r2SCAN ΔSCF on r2SCAN+rVV10 geometries gives a surface O atom (bonded to 3 Al, and to Si of the adsorbate; 0.1 Å below the adsorbate-free surface's top heavy atom) beside reacted SiH2Cl2 (split into SiH2 (on O) and 2 × Cl (on Al)) on bare, unpassivated (0001) surface of the α polymorph of Al$_2$O$_3$ (areal coverage of 0.73 per square nanometer) (remark: its lab check passed, but had no case like this; other products may be lower) an O 1s core-level binding energy (CLBE, from the surface's pre-adsorption vacuum level, aligned to one measured peak) of 536.72 eV, an O 1s CLS relative to the substrate component of 1.38 eV, an O 1s CLS in the initial-state approximation, relative to the substrate peak of 1.25 eV and a final-state relaxation term in BE(O 1s) − BE(substrate O 1s) of 0.13 eV.

LAK ΔSCF on r2SCAN geometries predicts that an O atom (bonded to 3 Hf at 2.08 to 2.53 Å and 1 Pt at 2.12 Å; 2.2 Å into the amorphous HfO2 from the electrode's outer plane) in a stack of amorphous HfO$_2$ layer contacted on both sides by Pt(111) (remark: atoms' shifts narrowly missed their lab check; one small model of the interface; the stack has a lower, rebuilt form; the oxide's binding energies are probably too high) has an O 1s XPS peak position in binding energy (E$_F$ = 0, calibrated to one measured peak) of 529.31 eV.

PBEsol ΔSCF on r2SCAN+rVV10 geometries predicts that an O atom (in HO2; bonded to O, and to 2 Zr of the surface) of reacted H2O2 (split into HO2 (on Zr) and H (on O)) on bare monoclinic ZrO2(-111) (coverage 0.75 per nm²) (remark: its lab check passed, but had no case like this; other products may be lower; less sure, as electrons probably drifted into a level that the hole pulls down) has an O 1s core-level binding energy (CLBE, from the surface's pre-adsorption vacuum level, aligned to one measured peak) of 537.28 eV and an O 1s CLS relative to the substrate component of 1.94 eV.

r2SCAN ΔSCF on r2SCAN+rVV10 geometries gives an O atom (in a molecule with no bond to the surface; bonded to H and P) of intact adsorbed BuPO3H2 on a-SiO$_2$ (4.1 OH/nm²) (areal coverage of 0.69 per square nanometer) (remark: its lab check passed, but had no case like this; one small patch, and a learned potential made the glass; the surface is metastable, as it has a lower form) an O 1s core-level binding energy (CLBE, from the surface's pre-adsorption vacuum level, aligned to one measured peak) of 539.52 eV, an O 1s CLS relative to the substrate component of 1.32 eV, an O 1s CLS in the initial-state approximation, relative to the substrate peak of 0.64 eV and a final-state relaxation term in BE(O 1s) − BE(substrate O 1s) of 0.68 eV.

r2SCAN ΔSCF on r2SCAN+rVV10 geometries gives a surface O atom (bonded to 6 La; 1.9 Å below the adsorbate-free surface's top heavy atom) beside the adsorbed product of the step Hf(NMe2)4 → Hf(NMe2)3* + NMe2* on clean hexagonal La$_2$O$_3$(0001) (areal coverage of 0.83 per square nanometer) (remark: its lab check passed, but had no case like this; the product may have lower forms; a little less sure, as it converged slowly) an O 1s core-level binding energy (CLBE, from the surface's pre-adsorption vacuum level, aligned to one measured peak) of 532.95 eV.

RPBE ΔSCF on r2SCAN+rVV10 geometries gives an O atom (in C8H10O2Ru; bonded to C; one of 2 alike) of the adsorbed product of the step Ru(dmbd)(CO)3 → Ru(dmbd)(CO)2* + CO* (dmbd = 2,3-dimethylbutadiene) on uncovered (111) face of aluminum (areal coverage of 0.91 per square nanometer) (remark: its lab check passed, but had no case like this; the product may have lower forms) a BE(O 1s) relative to the Fermi edge with single-line experimental calibration of 532.75 eV.

HSE06 ΔSCF on r2SCAN+rVV10 geometries gives an O atom (bonded to C and Hf; accepting an H bond from N; one of 3 alike) of intact adsorbed Hf(OMe)4 on amorphous Si$_3$N$_4$ bearing 4.3 NH$_2$ groups and 4.3 NH groups per square nanometer (areal coverage of 0.86 per square nanometer) (remark: its lab check passed, but had no case like this; one small patch, and a learned potential made the glass; the surface is metastable, as it has a lower form) an O 1s core-level binding energy (CLBE, from the surface's pre-adsorption vacuum level, aligned to one measured peak) of 535.44 eV.

PBEsol ΔSCF on r2SCAN+rVV10 geometries gives a surface O atom (bonded to 3 Hf, and to Hf of the adsorbate; 1.2 Å below the adsorbate-free surface's top heavy atom) beside the adsorbed product of the step (O)2Hf(NMe2)2* + H2O → (O)2Hf(NMe2)(OH)* + HNMe2 (earlier: Hf(NMe2)4 binds at O-H and loses NMe2 as HNMe2, then the grafted group loses NMe2 as HNMe2 to another O-H) on hydroxylated monoclinic HfO2(-111), with 2.3 terminal OH and 2.3 bridging OH per nm² (coverage 0.76 per nm²) (remark: its lab check passed, but had no case like this; the product may have lower forms) an O 1s core-level binding energy (CLBE, from the surface's pre-adsorption vacuum level, aligned to one measured peak) of 535.30 eV and an O 1s CLS relative to the substrate component of -0.04 eV.